{"compound": "Pb2Sn2Se5S", "system": "two-dimensional crystal", "method": "rev-vdW-DF2", "energy of formation [eV per atom]": -0.32}
{"compound": "(100) Bi2OSe2 surface", "space_group": "P4/nmm", "system": "d_slab = 8.1 Å", "method": "HSE06@PBE", "theoretical smallest direct gap [eV]": 1.462}
{"compound": "Si7Ge", "space_group": "R3", "method": "GFN1-xTB (tight binding)", "density of states within about 0.4 eV of the Fermi level [states/eV per atom]": 0.208, "energy of mixing from Si and Ge in the Ia-3 structure [meV/atom]": -52.83}
{"compound": "(110) TaTiSi4 surface", "space_group": "F222", "system": "d_slab = 6.2 Å", "method": "PBE", "remark": "doubtful: it includes the strain energy of another functional's geometry", "surface energy [J/m²]": 2.51}
{"compound": "GeBi2Te4", "space_group": "R3m", "method": "r2SCAN+rVV10", "remark": "doubtful", "mean electron mass [electron masses]": 0.13}
{"compound": "WMoN2", "space_group": "Pmm2", "system": "Bi substituting for W, 1 in 8", "method": "PBE", "remark": "doubtful: it includes the strain energy of another functional's geometry", "substitution energy [eV]": 4.05}
{"compound": "B20 NiSi", "space_group": "P213", "system": "(001) surface, 8.9 Å film", "method": "r2SCAN", "surface energy [J/m²]": 0.92}
{"compound": "V2NbTa2C5", "space_group": "Immm", "method": "PBEsol", "density of states within about 0.2 eV of the Fermi level [states/eV per atom]": 0.442}
{"compound": "(001) Co2CuAl surface", "space_group": "C2/c", "system": "d_slab = 8.3 Å", "method": "r2SCAN", "net moment [μB per atom]": 0.82}
{"compound": "(11-20) GeSiC surface", "space_group": "P3m1", "system": "d_slab = 5.0 Å", "method": "PBEsol", "density of states within about 0.2 eV of the Fermi level [states/eV per atom]": 0.247}
{"compound": "TiSiC2", "space_group": "R3m", "system": "neutral V_Ti center, relative to the pure elements, supercell of 28 atoms", "method": "PBEsol", "defect formation energy [eV]": 7.74}
{"compound": "TaNbAl6", "space_group": "P4/mmm", "method": "PBEsol", "density of states within about 0.4 eV of the Fermi level [states/eV per atom]": 0.171}